| Crystal | Case | Functional | Remark | Result |
|---|---|---|---|---|
| an isolated pair of neutral K and Te atoms | lowest electronic state found, positive if the Te end is positive | scalar-relativistic r2SCAN | - | dipole moment at R = 1.2 Å -4.05 D; dipole moment at R = 1.3 Å -1.23 D; dipole moment at R = 1.4 Å -1.39 D; dipole moment at R = 1.5 Å -1.39 D; dipole moment at R = 1.6 Å -1.60 D; dipole moment at R = 1.8 Å -4.06 D |
| isolated neutral Si–Ar atom pair | lowest electronic state found, positive when Ar carries the partial positive charge | scalar-relativistic r2SCAN | - | dipole moment at R = 0.15 Å -2.64 D; dipole moment at R = 0.2 Å -1.42 D; dipole moment at R = 0.25 Å 0.73 D; dipole moment at R = 0.3 Å 0.98 D; dipole moment at R = 0.35 Å 0.74 D; dipole moment at R = 0.4 Å -0.78 D |
| an isolated pair of neutral Tc and Sb atoms | lowest electronic state found, positive if the Sb end is positive | scalar-relativistic r2SCAN | - | dipole moment at R = 1.4 Å 0.57 D; dipole moment at R = 1.5 Å 0.77 D; dipole moment at R = 1.6 Å -0.31 D; dipole moment at R = 1.8 Å -1.03 D; dipole moment at R = 2 Å -1.31 D; dipole moment at R = 2.2 Å -2.46 D |
| gaseous MgCp(NiPr2) | - | PBE0-D3(BJ) | - | dipole moment 0.28 D; highest occupied molecular orbital (HOMO) energy -5.21 eV; computed frontier orbital energy gap 4.88 eV; zero-point vibrational energy (ZPVE) 727.6 kJ mol⁻¹; S⦵(298 K) 521 J/(mol K); harmonic frequency of the strongest IR band 801 cm^-1 |
| gaseous Pt(NH2NH)(CH3)3 | - | ωB97X-D3(BJ) | - | dipole moment 2.94 D |
| gaseous CrCl2 | name: chromium dichloride | ωB97M-V without VV10//ωB97X-D3(BJ) | - | dipole moment 2.62 D |
| isolated neutral Fe–Cu atom pair | lowest electronic state found, positive when Cu carries the partial positive charge | scalar-relativistic r2SCAN | - | dipole moment at R = 0.25 Å -0.94 D; dipole moment at R = 0.3 Å -2.85 D; dipole moment at R = 0.35 Å -1.98 D; dipole moment at R = 0.4 Å -0.66 D; dipole moment at R = 0.45 Å -1.77 D; dipole moment at R = 0.5 Å -1.40 D |
| isolated neutral Fe–Cs atom pair | lowest electronic state found, positive when Cs carries the partial positive charge | scalar-relativistic r2SCAN | - | dipole moment at R = 1.3 Å -0.50 D; dipole moment at R = 1.4 Å -0.42 D; dipole moment at R = 1.5 Å -0.19 D; dipole moment at R = 1.6 Å 0.22 D; dipole moment at R = 1.8 Å 1.80 D; dipole moment at R = 2 Å 5.56 D |
| gaseous W(vinyl)Cl5 | - | PBE0-D3(BJ) | - | dipole moment 2.26 D; highest occupied molecular orbital (HOMO) energy -8.35 eV; computed frontier orbital energy gap 3.60 eV; zero-point vibrational energy (ZPVE) 125.1 kJ mol⁻¹; S⦵(298 K) 468 J/(mol K); harmonic frequency of the strongest IR band 378 cm^-1 |
| gaseous Ta((CH3)3CN)(CH3NCH2)(N(CH3)2)2 | - | ωB97X-D3(BJ) | - | dipole moment 0.86 D |
| gaseous Rh(C2H5)Cl2 | - | ωB97X-D3(BJ) | a ground state's spin is unsure | dipole moment 6.08 D |
| isolated neutral Os–Au atom pair | lowest electronic state found, positive when Au carries the partial positive charge | scalar-relativistic r2SCAN | - | dipole moment at R = 1.6 Å -0.15 D; dipole moment at R = 1.8 Å 0.58 D; dipole moment at R = 2 Å -0.30 D; dipole moment at R = 2.2 Å -0.73 D; dipole moment at R = 2.4 Å -1.23 D |